With r²SCAN-D4//ωB97X-D3(BJ), we obtain for the gas-phase dissociative electron attachment e⁻ + [Cu(iPr-amd)]2 → Cu(iPr-amd)⁻ (rearranged) + Cu(iPr-amd) (iPr-amd: N,N'-diisopropylacetamidinato) (remark: not checked against measurements) a 0 K thermochemical threshold energy of 3.67 eV.
With DFT (r2SCAN), we obtain for an O atom (bonded to 2 In and 1 Ga; 3.35 Å from the defect) at an O vacancy (charge 0; the missing O was bonded to 2 In and 1 Ga; nearest metals In at 1.8 Å, In at 2.3 Å, Ga at 2.6 Å, Ga at 3.0 Å and Ga at 3.3 Å) in amorphous In-Ga-Zn-O (In:Ga:Zn = 3:2:1) (remark: not checked against measurements; a learned potential made the glass; it may ionize in a larger cell; with the core hole its sign may differ) an O 1s BE shift (initial state only) vs. mean O BE of the defect-free film of 0.19 eV and a change in the atom's initial-state O 1s binding energy on introducing the defect of -0.01 eV.
Calculations on an In atom (bonded to 5 O; 3.93 Å from the defect) at an O vacancy (charge +2; the missing O was bonded to 1 In and 2 Ga; nearest metals Ga at 2.1 Å, In at 2.1 Å, Ga at 2.2 Å, Ga at 2.6 Å and Ga at 3.4 Å) in amorphous In-Ga oxide (In:Ga = 1:2) with LAK on r²SCAN geometries (remark: such values missed their lab check, which had only other elements; a learned potential made the glass; includes a lasting rearrangement of the glass) yield a ¹¹⁵In quadrupolar coupling constant C_Q of -213 MHz.
Calculations on an interstitial phosphorus atom in zinc-blende GeSi with G0W0 from r²SCAN + r²SCAN relaxation energies (remark: a lower state may be missing; a charge may not be stable; not converged with the cell's size; not checked against measurements) yield a (+/0) CTL above the VBM of 0.55 eV and a (0/-) CTL above the VBM of 0.72 eV.
With HSE06 on r²SCAN+rVV10 geometries, we obtain for layered hexagonal (held flat) GaN with Y on 8.33% of the cation sites (clamped to the wurtzite phase's (0001) plane at +3% biaxial strain, one quasi-random Ga44Y4N48 cell) (remark: this method missed its lab check) a calculated energy gap (counting any defect levels) of 2.66 eV.
Calculations on the reaction Ru(EtCp)2 → C14H17Ru* + H* (by C-H scission; Ru(EtCp)2 = bis(ethylcyclopentadienyl)ruthenium) at a full inhibitor layer of 1-hexyne (bound by BuCCH → C6H9* + ½ H2; 6.3 per nm²) on clean Ru(0001) surface (1.57 nm² supercell, gas pressure 10 Pa) with transition-state theory on optB88-vdW//r²SCAN+rVV10 (remark: not checked against measurements; a surface atom is drawn up, over an unknown barrier; from a constrained structure, not a true saddle; the final products' energy is unknown; with estimated vibrations) yield a common logarithm of the net per-site reaction rate in s⁻¹ at 150 °C, competition from other reactions ignored of -53.5, a common logarithm of the net per-site reaction rate in s⁻¹ at 250 °C, competition from other reactions ignored of -43.6 and a common logarithm of the net per-site reaction rate in s⁻¹ at 350 °C, competition from other reactions ignored of -36.8.
Calculations on an O atom (bonded to 2 In and 2 Zn; 3.66 Å from the defect) at interstitial H (charge +1; as a hydroxyl; nearest metals Zn at 2.3 Å, Zn at 2.3 Å, Zn at 2.6 Å, Zn at 2.6 Å and In at 2.8 Å) in InGaZnO4 with an amorphous structure with DFT (r2SCAN) (remark: not checked against measurements; a learned potential made the glass; without the cell's charged background, about 0.2 eV higher per unit of positive charge; with the core hole its sign may differ) yield an O 1s BE shift (initial state only) vs. mean O BE of the defect-free film of 0.48 eV and a change in the atom's initial-state O 1s binding energy on introducing the defect of 0.04 eV.
With r²SCAN + a Boltzmann size-effect model, we obtain for Au3 Zr1 in No. 59 ((111) top surface, in-plane current perpendicular to [10-1], single crystal, fully diffuse surfaces, setting with a < b) (remark: not checked against measurements; its bulk resistivity comes from a calculation that missed its lab check) an electrical resistivity as a 5 nm thin film at 295 K of 34.0 uOhm cm, an electrical resistivity as a 10 nm thin film at 295 K of 29.0 uOhm cm and an electrical resistivity as a 20 nm thin film at 295 K of 26.4 uOhm cm.
Calculations on iron on the copper sublattice at the γ_us configuration for (111) slip by 1/6[11-2] in Cu in No. 225 with DFT (r2SCAN) yield a local magnetic moment on Fe in the site adjacent to the fault plane of 2.97 μB and a magnetic moment of the iron atom at a site remote from the fault plane of 2.96 μB.
With DFT-PBEsol, we obtain for polar orthorhombic ZrO2 (space group Pca2_1) with 12.5% of the cations replaced by Gd and 6.25% of the anions replaced by F (fully relaxed, one Zr28Gd4O60F4 special quasirandom structure (SQS), single-domain, x_1 along the long axis and x_3 along P, with P referenced to fluorite) (remark: not checked against measurements) a piezoelectric stress constant e33 of -1.31 C/m², a piezoelectric stress constant e31 of -1.27 C/m², a piezoelectric stress constant e32 of -1.39 C/m², a piezoelectric stress constant e15 of -0.18 C/m² and a piezoelectric stress constant e24 of 0.70 C/m².
With RPBE//rev-vdW-DF2, we obtain for the reaction PtSi(s) + Pt(MeCp)(CH3)3(g) → Pt2Si(s) + 5 C(s) + 4 CH4(g) (remark: this method missed its lab check, putting depositions too far uphill) a reaction energy (electronic) of -5.17 eV, a Δ_rG at 200 °C, p_i = 1 bar for every gas of -6.81 eV, a Δ_rG at 300 °C, p_i = 1 bar for every gas of -7.12 eV and a Δ_rG at 400 °C, p_i = 1 bar for every gas of -7.41 eV.
With HSE06 on r²SCAN+rVV10 geometries, we obtain for orthorhombic Pca2₁ HfO2 (on a (011) polar-phase template at -1% epitaxial strain, each phase in its own minimum-energy orientation) (remark: not checked against measurements) a relative energy with respect to the ferroelectric Pca2_1 film of 0.0 meV per formula unit.
With PBEsol ΔSCF on HSE06 geometries, we obtain for an O atom (bonded to 3 In at 2.07 to 2.34 Å and 1 Hf at 2.23 Å; 0.9 Å into the amorphous In2O3 from the interface) in a stack of amorphous HfO2 on amorphous In2O3 (remark: atoms' shifts narrowly missed their lab check; one small model of the interface) an oxygen 1s binding energy minus its average over the interior of the amorphous In2O3 layer of 0.08 eV, an initial-state O 1s core-level shift with respect to the average line position inside the a-In2O3 of 0.04 eV and a final-state contribution to the O 1s core-level shift relative to the mean line inside the amorphous In2O3 of 0.04 eV.
Calculations on gaseous Mo(cod)(CO)2⁻ (doublet, anion of: dicarbonyl(1,5-cyclooctadiene)molybdenum) with ωB97X-D3(BJ) yield a Hirshfeld charge on Mo of 0.32 e, a Hirshfeld charge on the 1,5-cyclooctadiene ligand of -0.71 e, a lowest sum of C and O Hirshfeld charges within one carbonyl ligand of -0.37 e, a highest net charge on an individual carbonyl ligand from Hirshfeld population analysis of -0.24 e, a Mo Hirshfeld spin population of 0.40 and a Hirshfeld spin population on the 1,5-cyclooctadiene ligand of 0.33.
Calculations on HF/Ni(100), clean surface (adsorbed without dissociation, 1.04/nm²) with vdW-DF2 (remark: the same calculation in r2SCAN+rVV10 missed its lab check) yield a binding energy to the surface (negative if bound) of -0.16 eV.
Calculations on a Zr atom (bonded to 5 O at 2.05 to 2.42 Å; 2.4 Å from the defect's centre; 2.0 Å into the amorphous ZrO2 from the interface) at an O vacancy (charge +1; spin moment 1 μB; 3.1 Å into the amorphous ZrO2 from the interface) in a stack of non-crystalline ZrO2 layer over a non-crystalline Al2O3 underlayer with PBEsol ΔSCF on HSE06 geometries (remark: atoms' shifts narrowly missed their lab check; one small model of the interface; the mean of any spin-split line; includes a wider rearrangement of the stack) yield a change in the same atom's Zr 3d binding energy on introducing the defect of -0.58 eV.
With rev-vdW-DF2//r²SCAN+rVV10, we obtain for the reaction [CH3O3S]* + MoCl5 → Cl* + [CH3O3S]MoCl4 at a full inhibitor layer of methanesulfonic acid (bound by MeSO3H + OH* → CH3SO3* + H2O; 3.4 per nm²), less one molecule per cell, on amorphous SiO2 with 4.1 OH per nm² (1.45 nm² cell) (remark: not checked against measurements; one patch of a glass that a learned potential made; the slab has a lower form) an E(adsorbed products) − E(separated reactants) of -0.22 eV and an overall energy change of reaction from isolated reactants to isolated products of 0.30 eV.
With binary-encounter-Bethe (BEB) theory on Hartree-Fock orbitals with an ωB97M-V threshold, we obtain for gaseous C2F5Br (name: bromopentafluoroethane) (remark: not checked against measurements) an ionization rate constant K_iz for Maxwellian electrons at T_e = 2 eV of 1e-16 m³/s, an ionization rate constant K_iz for Maxwellian electrons at T_e = 3 eV of 1e-15 m³/s, an ionization rate constant K_iz for Maxwellian electrons at T_e = 5 eV of 7.9e-15 m³/s and an ionization rate constant K_iz for Maxwellian electrons at T_e = 10 eV of 5e-14 m³/s.
With ωB97M-V/SMD//B3LYP-D4, we obtain for the aqueous reaction HCl + Ge(OH)2(OGeH3)2 → GeH3(OH) + GeCl(OH)2(OGeH3) (undissociated molecules at 1 mol/L in pure water, no explicit solvent) (remark: checked against only a few measurements) a reaction Gibbs energy Δ_rG at 25 °C of -30.6 kJ mol⁻¹ and a change in electronic energy on reaction of -28.1 kJ mol⁻¹.
Calculations on gaseous InH(OiPr) (name: hydrido(isopropoxo)indium) with B2GP-PLYP-D3(BJ)//ωB97X-D3(BJ) (remark: not checked against measurements) yield a vertical ionisation energy (VIE) of 7.62 eV, a first adiabatic ionization energy of 6.69 eV, an EA_v of 1.28 eV, an adiabatic electron affinity of 1.84 eV and a negative-ion vertical detachment energy of 2.19 eV.
With rev-vdW-DF2, we obtain for C2H6 on Pt(111) (remark: this method missed its lab check on binding energies) a ΔG of adsorption at 200 °C and a pressure of 10 Pa, harmonic adsorbate model of 0.66 eV, a ΔG of adsorption at 300 °C and a pressure of 10 Pa, harmonic adsorbate model of 0.86 eV and a ΔG of adsorption at 400 °C and a pressure of 10 Pa, harmonic adsorbate model of 1.04 eV.
With RPBE ΔSCF on r²SCAN+rVV10 geometries, we obtain for a Cl atom (bonded to Al) of intact adsorbed AlCl3 on clean Rh(111) surface (surface concentration Γ = 1.01 nm⁻²) (remark: its lab check passed, but had no case like this; at best metastable, as a reacted form is lower) a binding energy of the Cl 2p3/2 photoemission line (zero at the Fermi level, calibrated using one measured line) of 198.17 eV.
Calculations on Mg/Ti co-doped rocksalt GaN with 12.5% Mg and 12.5% Ti on the cation sites (zero pressure, one Ga36Mg6Ti6N48 SQS) with DFT (LDA) (remark: the same calculation in r2SCAN+rVV10 missed its lab check) yield an energy relative to the wurtzite phase of 502.0 meV per formula unit.
Calculations on the reaction Ge2H5* → GeH* + GeH4(g) (elimination from an adsorbed fragment; the group's GeH3 leaves with one of its own H atoms) at the two atoms of one dimer (Si-Ge2H5 and Si-H) on otherwise H-covered Si(001)-2×1 (2.36 nm² cell) with rev-vdW-DF2//r²SCAN+rVV10 (remark: not checked against measurements; the saddle covers only part of the step) yield a reaction barrier referenced to the starting point of the path of 1.37 eV, a reverse activation energy from an intermediate of 0.15 eV and an overall reaction barrier, maximum energy rise from any state to a subsequent state, including product desorption of 1.48 eV.